Computed values

formula  method  remark  Schottky barrier to the conduction band [eV]  Schottky barrier to the valence band [eV]
Cmcm CaAg(010) deposited on P42/nmc HfO2(100)  r²SCAN+rVV10 with HSE06 band edges  this method failed a lab check: a barrier's change between two metals on one substrate  1.60  4.71